Calculated properties

WSiGe (P3_212) by HSE06 (remark: doubtful) -> electron effective mass 0.40 m₀
Na2ZnPbSeS3 (Cm) by MS-B86bl -> electron effective mass 0.25 m₀
Cs4KCuO2S (P4/mmm) by PBEsol -> electron effective mass 0.51 m₀
YCa2SbO6 (R3) by SG4 -> electron effective mass 0.46 m₀
half-Heusler HfNiPb by OFR2 -> electron effective mass 0.53 m₀
Al4PAsSb2 (P3m1) by AM05 -> electron effective mass 0.21 m₀
SrPtO3 (Cmcm) by HSE06 (remark: doubtful) -> electron effective mass 1.08 m₀
I4BrF3 (Imm2) by HSE06+D3(BJ) -> electron effective mass 0.63 m₀
KGaTe2 (I4/mcm) by BEEF-vdW -> electron effective mass 0.30 m₀
LiCa4Ga3N6 (Im-3m) by LDA -> electron effective mass 0.26 m₀
Ge3Ga3Sb3SeS2 (P31m) by HSE06+D3(BJ) -> electron effective mass 0.16 m₀
KBiSn2O6 (P4mm) by PBEsol -> electron effective mass 0.26 m₀
Zn3Se2O (Cmc2_1) by LDA -> electron effective mass 0.09 m₀
Sc6YBiO12 (R-3) by HSEsol (remark: doubtful) -> electron effective mass 1.96 m₀
Ba2CaSnTe4 (P2/m) by PBEsol (remark: doubtful) -> electron effective mass 0.39 m₀
CsAuCl6 (R-3) by PBEsol (remark: doubtful) -> electron effective mass 2.66 m₀
CaS3 (Aea2) by r2SCAN -> electron effective mass 0.74 m₀
ZnSbI (Cmcm) by HSE06+D3(BJ) -> electron effective mass 0.19 m₀
Ag3AsS2Te2 (C2) by r2SCAN -> electron effective mass 0.20 m₀
SrMg4O5 (C2/m) by PBEsol -> electron effective mass 0.34 m₀
Mg2AlGaAs2O2 (Pc) by HSE06 -> electron effective mass 0.22 m₀
Na2SrPbBr6 (R3) by MVS -> electron effective mass 1.31 m₀
LiCaP (P6_3/mmc) by M11-L -> electron effective mass 0.61 m₀
Rb2InLaS4 (P2/m) by r2SCAN -> electron effective mass 0.27 m₀